DFT results

| Formula | Space group | System | Functional | Remark | Result |
|---|---|---|---|---|---|
| keatite (silica) | - | F incorporated on the O sublattice (F_O) (site 1 of 3), 1 in 24 | MS-PBEl | - | net spin magnetisation per cell 1 μ_B |
| monoclinic RbTlCdSe₂ | C2/m, no. 12 | As incorporated on the Se sublattice (As_Se) (3-fold site), 1 in 12 | r2SCAN+D4 | - | net spin magnetisation per cell 1 μ_B; maximum local spin moment 0.362 μ_B |
| rhombohedral SnSi₆C₇ | R3, no. 146 | neutral C self-interstitial (Cᵢ), 28-atom cell | DFT (r2SCAN) | - | net spin magnetisation per cell 2 μ_B; maximum local spin moment 0.314 μ_B |
| rhombohedral K₃MoO₃F₃ | R3, no. 146 | Ta incorporated on the Mo sublattice (Ta_Mo), 14.3% Ta | DFT (r2SCAN) | - | net spin magnetisation per cell 1 μ_B; maximum local spin moment 0.334 μ_B |
| YNiBi | I-4m2 | neutral Y-on-Bi antisite, under +2% of biaxial strain in the (001) plane, 24-atom cell | DFT (LDA) | doubtful: the moment doesn't fit the electron count, so bands are partly filled on this k-mesh | net spin magnetisation per cell 0.621 μ_B; maximum local spin moment 0.046 μ_B |
| Li2ZnGeO4 | Pmn21 | neutral Li vacancy, 32-atom cell | DFT-PBEsol | - | net spin magnetisation per cell 1 μ_B; maximum local spin moment 0.171 μ_B |
| beta-bismuth monoiodide | - | neutral I monovacancy (V_I) (site 1 of 2), 24-atom cell | r2SCAN+D3(BJ) | - | net spin magnetisation per cell 0.999 μ_B; maximum local spin moment 0.152 μ_B |
| huanzalaite (magnesium tungstate) | - | As incorporated on the O sublattice (As_O) (next to 1 W), 1 in 16 | DFT (LDA) | - | net spin magnetisation per cell 0.999 μ_B; maximum local spin moment 0.558 μ_B |